DFT results

(100) GdReB<sub>4</sub> surface (Pbam), top layer B (out of GdReB<sub>2</sub>), then B, GdReB (out of GdReB<sub>2</sub>) and B
functional: r²SCAN
azimuthally averaged tensile surface stress: 1.8 N/m

(110) Ti<sub>2</sub>Mo<sub>2</sub>Ru surface (I4/mmm), top layer Ti<sub>2</sub>Mo<sub>2</sub>Ru, then Ti<sub>2</sub>Mo<sub>2</sub>Ru
functional: r²SCAN
azimuthally averaged tensile surface stress: 2.5 N/m

Pd2ZrIn (Fm-3m), (100) surface, ending in half a plane of Pd over ZrIn
functional: r²SCAN
azimuthally averaged tensile surface stress: 1.9 N/m

(210) Lu<sub>2</sub>TiO<sub>5</sub> surface (Pnma), top layer 4 O, then O
functional: r²SCAN
azimuthally averaged tensile surface stress: 2.5 N/m

LaCoZn2 (Cmcm), (100) surface, ending in LaCoZn2 over LaCoZn2
functional: r²SCAN
azimuthally averaged tensile surface stress: 0.6 N/m

(0001) Ru<sub>2</sub>B<sub>3</sub> surface (P6<sub>3</sub>/mmc), top layer a half layer of B, then Ru, B and B
functional: r²SCAN
azimuthally averaged tensile surface stress: 1.8 N/m

Nb4CoP (P4/mcc), (101) surface, ending in 2 Nb over CoP
functional: r²SCAN
azimuthally averaged tensile surface stress: 3.0 N/m

(0001) NiPdO<sub>3</sub> surface (R-3), top layer Ni, then 3 O
functional: r2SCAN+U
azimuthally averaged tensile surface stress: -0.7 N/m

(011) Zr<sub>4</sub>CN surface (Imma), top layer a half layer of N, then 4 Zr
functional: r²SCAN
azimuthally averaged tensile surface stress: 0.3 N/m

(10-12) Ca<sub>3</sub>Mg<sub>2</sub>Cu<sub>2</sub>As<sub>4</sub> surface (P-3m1), top layer a half layer of Ca, then Cu
functional: r²SCAN
azimuthally averaged tensile surface stress: 0.2 N/m

(10-11) InSbSe<sub>2</sub> surface (R-3m), top layer a half layer of In, then Se
functional: r2SCAN+rVV10
azimuthally averaged tensile surface stress: -0.1 N/m

(010) EuCuIn<sub>4</sub> surface (Cmcm), top layer a half layer of In, then In
functional: r²SCAN
azimuthally averaged tensile surface stress: 0.8 N/m

(100) TaMo<sub>5</sub> surface (C2/m), top layer 2 Mo, then TaMo
functional: r²SCAN
azimuthally averaged tensile surface stress: 2.9 N/m

(110) LiLa<sub>4</sub>NiO<sub>8</sub> surface (Cmmm), top layer a half layer of Li, then La
functional: r2SCAN+U
azimuthally averaged tensile surface stress: 0.6 N/m

(010) ordered InTe<sub>0.75</sub>Se<sub>0.25</sub> surface (P2/c), top layer In<sub>2</sub>Te<sub>2</sub>, then In<sub>2</sub>TeSe
functional: r2SCAN+rVV10
azimuthally averaged tensile surface stress: 1.1 N/m

(101) SrAu<sub>2</sub>O<sub>4</sub> surface (I4<sub>1</sub>/a), top layer a half layer of Au, then Sr
functional: r²SCAN
azimuthally averaged tensile surface stress: 0.1 N/m